pristine ruthenium (0001) substrate, I atom (bonded to 3 Ru of the surface; one of 4 alike) of reacted SiI4 (split into Si (on Ru) and 4 × I (on Ru)), adsorption density 0.99 nm⁻²; r2SCAN+rVV10 (remark: other products may be lower); shortest adsorbate–surface I–Ru distance: 2.71 Å; d_max(I–Ru_surf): 2.76 Å; perpendicular height above the outermost heavy atom of the adsorbate-free substrate: 2.2 Å